First-principles data

compound & symmetry & system & theory & remark & result \\
\hline
K2Li2SSe & P4mm & As substituting for S, 1 in 4 & AM05 & - & net spin moment of the cell 1 μB; largest spin moment on one atom 0.625 μB \\
alpha-W$_2$La$_2$O$_9$ & - & Ta atom occupying a W lattice site (TaW) (5-fold site), substituted fraction x = 1/4 & r²SCAN & - & net spin moment of the cell 1 μB; largest spin moment on one atom 0.475 μB \\
CaMn2I6 & P-31m & Se substituting for I, 1 in 18 & rVV10 & - & net spin moment of the cell 29 μB; largest spin moment on one atom 4.520 μB \\
ordered Sc$_{0.5}$Al$_{0.5}$N & No. 99 & neutral missing Al atom (VAl) (site 2 of 3), calculated in a cell of 48 atoms & r²SCAN & doubtful: the moment doesn't fit the electron count, so bands are partly filled on this k-mesh & net spin moment of the cell 2.226 μB; largest spin moment on one atom 0.490 μB \\
chalcopyrite AlCuS$_2$ & - & vanadium atom occupying an Al lattice site, substituted fraction x = 1/8 & PBEsol & - & net spin moment of the cell 2 μB; largest spin moment on one atom 1.677 μB \\
Hf$_2$PbBaO$_6$ & No. 38 & Ga atom occupying a Pb lattice site (GaPb), substituted fraction x = 1/4 & Hartree-Fock & - & net spin moment of the cell 1 μB; largest spin moment on one atom 0.226 μB \\
chalcopyrite CuBSe2 & I-42d & W substituting for Cu, 1 in 8 & BEEF-vdW & - & net spin moment of the cell 0.999 μB; largest spin moment on one atom 0.493 μB \\
FeSi$_2$ & No. 64 & Ta atom occupying a Fe lattice site (TaFe) (site 2 of 2), substituted fraction x = 1/16 & r²SCAN & - & net spin moment of the cell 1 μB; largest spin moment on one atom 0.654 μB \\
monoclinic Ga$_2$S$_3$ & No. 9 & C atom occupying a S lattice site (CS) (site 1 of 3), substituted fraction x = 1/24 & PBEsol & doubtful: the moment doesn't fit the electron count, so bands are partly filled on this k-mesh & net spin moment of the cell 0.573 μB; largest spin moment on one atom 0.479 μB \\
BiTl$_2$NaI$_6$ & No. 146 & Se atom occupying an I lattice site (SeI) (site 1 of 2), substituted fraction x = 1/18 & r²SCAN & - & net spin moment of the cell 1 μB; largest spin moment on one atom 0.349 μB \\
ZnFeLa$_2$C & No. 123 & Ni atom occupying a Zn lattice site (NiZn), substituted fraction x = 1/6 & MGGAC & doubtful & net spin moment of the cell 8.257 μB \\
VAgF$_6$ & No. 132 & neutral vanadium-on-Ag antisite, calculated in a cell of 32 atoms & r2SCAN+D3(BJ) & - & net spin moment of the cell 4 μB; largest spin moment on one atom 1.565 μB \\
Ba3Ru2NiO9 & P-3m1 & Co substituting for Ru, 1 in 4 & r²SCAN & not the ground state; doubtful & net spin moment of the cell 15 μB; largest spin moment on one atom 2.502 μB \\
2H-SiC & - & vanadium atom occupying a Si lattice site, substituted fraction x = 1/18 & WC & - & net spin moment of the cell 1 μB; largest spin moment on one atom 0.717 μB \\
Sc6RuCo & I4/mmm & neutral Sc vacancy (4-fold site), 32-atom cell & vdW-DF2 & doubtful & net spin moment of the cell 0.025 μB \\
BiCu$_2$AgF$_8$ & No. 97 & neutral Ag self-interstitial ($\mathrm{Ag_{i}}$), calculated in a cell of 24 atoms & LDA & doubtful & net spin moment of the cell 0.000 μB; largest spin moment on one atom 0.001 μB \\
ordered AlAs$_{0.6}$Sb$_{0.4}$ & No. 8 & Sn atom occupying a Sb lattice site (SnSb), substituted fraction x = 1/6 & LDA & doubtful: the moment doesn't fit the electron count, so bands are partly filled on this k-mesh & net spin moment of the cell 0.510 μB; largest spin moment on one atom 0.107 μB \\
Ba2TeS4 & P21/m & Cl substituting for S (site 1 of 3), 1 in 16 & PBEsol & - & net spin moment of the cell 0.929 μB; largest spin moment on one atom 0.056 μB \\
Tl$_2$ThLi$_2$S$_4$ & No. 12 & Sb atom occupying a S lattice site (SbS) (next to 1 Li), substituted fraction x = 1/16 & PBEsol & doubtful: the moment doesn't fit the electron count, so bands are partly filled on this k-mesh & net spin moment of the cell 0.778 μB; largest spin moment on one atom 0.220 μB \\
PtSnZrS$_6$ & No. 156 & Ta atom occupying a Zr lattice site (TaZr), substituted fraction x = 1/4 & EV93 & doubtful & net spin moment of the cell 0.131 μB; largest spin moment on one atom 0.043 μB \\
AgMg$_2$O$_6$I & No. 146 & neutral missing Ag atom (VAg), calculated in a cell of 40 atoms & TM & - & net spin moment of the cell 1 μB; largest spin moment on one atom 0.159 μB \\
GaAlS3 & Pnma & neutral Al vacancy, 40-atom cell & optB86b-vdW & doubtful: the cell, or its vacuum, may be too small for this result & net spin moment of the cell 1.002 μB; largest spin moment on one atom 0.130 μB \\
Ta2O5 & Cmmm & Na substituting for Ta, 1 in 8 & r2SCAN+D3(BJ) & doubtful & net spin moment of the cell 4 μB \\
Ag$_3$PSe$_4$ & No. 218 & Mo atom occupying a P lattice site (MoP), substituted fraction x = 1/4 & LAK & - & net spin moment of the cell 1 μB; largest spin moment on one atom 1.086 μB \\
SnNiO$_3$ & No. 161 & Cu atom occupying a Ni lattice site (CuNi), substituted fraction x = 1/8 & PBEsol+U & - & net spin moment of the cell 1 μB; largest spin moment on one atom 1.727 μB \\
hexagonal Gd2O3 & P-3m1 & Se substituting for O (4-fold site), 1 in 18 & PBEsol+U & - & net spin moment of the cell 84 μB; largest spin moment on one atom 6.853 μB \\
AlGa$_6$P$_5$As$_2$ & No. 8 & neutral missing P atom (VP) (site 5 of 5), calculated in a cell of 42 atoms & r²SCAN & - & net spin moment of the cell 1 μB; largest spin moment on one atom 0.159 μB \\
AuAsS4 & P-1 & Ge substituting for As, 16.7% Ge & HSE06+D3(BJ) & doubtful & net spin moment of the cell 1 μB; largest spin moment on one atom 0.282 μB \\
ilmenite TiNiO$_3$ & - & Au atom occupying a Ti lattice site (AuTi), substituted fraction x = 1/8 & SCAN0 & - & net spin moment of the cell 15 μB; largest spin moment on one atom 1.770 μB \\
SrBaSi & No. 62 & neutral missing Sr atom (VSr), calculated in a cell of 24 atoms & PBEsol & doubtful: the moment doesn't fit the electron count, so bands are partly filled on this k-mesh & net spin moment of the cell 1.131 μB; largest spin moment on one atom 0.176 μB \\
chalcopyrite AlAgS$_2$ & - & Ni atom occupying an Ag lattice site (NiAg), substituted fraction x = 1/8 & r²SCAN & - & net spin moment of the cell 1 μB; largest spin moment on one atom 0.897 μB \\
HfLa$_2$CaO$_6$ & No. 146 & Bi atom occupying a Hf lattice site (BiHf), substituted fraction x = 1/4 & PBEsol & - & net spin moment of the cell 1 μB; largest spin moment on one atom 0.156 μB \\